According to r2SCAN, the (010) face of In2GaP2As in Imm2 (t_film = 18.3 Å) has a CBM depth below vacuum of 3.83 eV.
According to revPBE, the (110) face of MnCoPdNi in Pmm2 (t_film = 4.2 Å) has a mean density of states in a window of roughly ±0.2 eV centred on EF of 1.053 states/eV per atom, a spin polarization near the Fermi level of -65.92 % and a maximum atom-resolved spin moment of 3.941 μB.
At the PBE level, La4AlFe3O12 in Im-3m shows a mean density of states in a window of roughly ±0.4 eV centred on EF of 0.408 states/eV per atom, a spin polarization near the Fermi level of -46.98 % and a maximum atom-resolved spin moment of 2.706 μB.
At the PBE level, the (111) face of L12 Ni3Fe (t_film = 6.0 Å) shows a mean density of states in a window of roughly ±0.2 eV centred on EF of 0.957 states/eV per atom and a maximum atom-resolved spin moment of 2.927 μB.